{"compound": "Li1 Lu1 Ni1 Sn1", "space_group": "F-43m, no. 216", "method": "r2SCAN meta-GGA", "lattice parameter along the a axis [angstrom]": 6.420}
{"compound": "HfNb2Ti3C6", "space_group": "C2/m", "system": "Si substituting for C (site 2 of 2), 1 in 18", "method": "OFR2", "DOS near E_F (about ±0.4 eV) [states/eV per atom]": 0.291}
{"compound": "Ta4AlS8", "space_group": "F-43m", "method": "DFT (PBEsol)", "E_f [eV per atom]": -1.1}
{"compound": "PdAg5", "space_group": "Cmmm", "method": "DFT (PBEsol)", "mean atomic volume [Å3/atom]": 16}
{"compound": "C1 Ti3", "space_group": "Immm, no. 71", "method": "MS0", "DOS near E_F (about ±0.4 eV) [states/eV per atom]": 0.835}
{"compound": "Al1 Fe3", "space_group": "Immm, no. 71", "method": "DFT (PBEsol)", "net magnetic moment μ [μB/atom]": 1.4, "measured": "Al1 Fe3 (Fm-3m): saturation moment per atom 1.3 μB"}
{"compound": "Ge1 Si1 Ti1 Zr1", "space_group": "Pm, no. 6", "method": "HSE06 hybrid DFT", "DOS near E_F (about ±0.2 eV) [states/eV per atom]": 0.276}
{"compound": "Ca2MgAu3Al4", "space_group": "P-4m2", "system": "neutral H interstitial, 30-atom cell", "method": "HSE06 hybrid DFT", "DOS near E_F (about ±0.4 eV) [states/eV per atom]": 0.392}
{"compound": "Ge1 W1 Zr1", "space_group": "Pnma, no. 62", "system": "neutral missing germanium atom (VGe), 24-atom supercell, referenced to the pure elements", "method": "DFT-LDA", "remark": "doubtful: it includes the strain energy of another functional's geometry", "ΔE_f [eV]": 4.1}
{"compound": "Sr2P2O7", "space_group": "C2/m", "method": "HSE12s", "calculated energy gap [eV]": 7.0}
{"compound": "Al2 As7 In5", "space_group": "I-4m2, no. 119", "system": "zinc substitutional on indium (ZnIn) (site 1 of 3), 1/10 substitution", "method": "DFT-LDA", "remark": "doubtful", "net magnetic moment of the simulation cell (spin only) [μB]": 0.000, "maximum atom-resolved spin moment [μB]": 0.000}
{"compound": "Ga6 P5 Sb1", "space_group": "Cm, no. 8", "method": "DFT (PBEsol)", "remark": "doubtful", "average electron effective mass [m_0]": 0.25}
{"compound": "wolframite-type InVO4", "system": "bismuth substitutional on indium (Bi_{In}), 1/4 substitution", "method": "HSE06 hybrid DFT", "calculated largest energy gap near the Fermi level [eV]": 2.470, "calculated electronic gap between occupied and empty levels [eV]": 2.470}
{"compound": "L12 Pt3Pb", "method": "BEEF-vdW", "B_0 [GPa]": 150}
{"compound": "scheelite-type GdVO4(001) surface", "system": "11.3-Å-thick slab", "method": "BEEF-vdW", "ionization energy [eV]": 7.5}
{"compound": "C1 Hf3 N5 Zr3", "space_group": "Pmm2, no. 25", "system": "neutral hafnium-on-zirconium antisite defect (HfZr) (site 3 of 3), periodic cell with 24 atoms", "method": "r2SCAN meta-GGA", "DOS near E_F (about ±0.4 eV) [states/eV per atom]": 0.263}